Crystal; Symmetry; Case; Theory; Remark; Result
Ga₄GeSb₂Te; I-42m; donors: 5, acceptors: 5, bias: 0.3; Kwant, on bands from HSE06 with spin-orbit coupling; -; "tunneling current density at 0.3 V reverse bias 6.4 log₁₀ of A/cm²; zero-bias tunneling resistance -6.6 log₁₀ of Ω cm²; forward-bias peak tunneling current 5.2 log₁₀ of A/cm²"
BiSb₃S₆; P2₁/m; donors: 5, acceptors: 5, bias: 0.3; Kwant, on bands from HSE06 with spin-orbit coupling; -; "tunneling current density at 0.3 V reverse bias -1.35 log₁₀ of A/cm²; zero-bias tunneling resistance 3.8 log₁₀ of Ω cm²"
K₂NiP₂; Cmcm; plane: (0 0 1), donors: 5, acceptors: 5, bias: 0.3, permittivity: 12.7; Kwant, on bands from r2SCAN with spin-orbit coupling; with a chosen permittivity of 12.7; tunneling current density at 0.3 V reverse bias 1.56 log₁₀ of A/cm²
Sr2AlSbO6; I4/m; donors: 5, acceptors: 5, bias: 0.3; Kwant, on bands from HSE06 with spin-orbit coupling; or less; "tunneling current density at 0.3 V reverse bias -6 log₁₀ of A/cm²; forward-bias peak tunneling current -6 log₁₀ of A/cm²"
SrMg₃SnN₄; Cm; -; Kwant, on bands from HSE06 with spin-orbit coupling; -; tunneling current density at 0.3 V reverse bias -3.07 log₁₀ of A/cm²
ZnBe₂Te₃; Cc; -; Kwant, on bands from HSE06 with spin-orbit coupling; for an indirect gap, without phonons; tunneling current density at 0.3 V reverse bias -3.61 log₁₀ of A/cm²
Mg2SeS; P-4m2; -; Kwant, on bands from HSE06 with spin-orbit coupling; -; tunneling current density at 0.3 V reverse bias -4.05 log₁₀ of A/cm²
Ca₂NH (calcium nitride hydride); Fd-3m; -; Kwant, on bands from HSE06 with spin-orbit coupling; or less; tunneling current density at 0.3 V reverse bias -6 log₁₀ of A/cm²
PtIn₆Ge₂O₉; Fm-3m; donors: 10, acceptors: 10, bias: 0.3, permittivity: 8.38; Kwant, on bands from HSE06 with spin-orbit coupling; with a chosen permittivity of 8.38; tunneling current density at 0.3 V reverse bias -0.3 log₁₀ of A/cm²
Rb2CuBr5; I4mm; -; Kwant, on bands from HSE06 with spin-orbit coupling; for an indirect gap, without phonons; tunneling current density at 0.3 V reverse bias 2.8 log₁₀ of A/cm²
chalcopyrite zinc germanium phosphide; -; -; Kwant, on bands from HSE06 with spin-orbit coupling; for an indirect gap, without phonons; tunneling current density at 0.3 V reverse bias -4.43 log₁₀ of A/cm²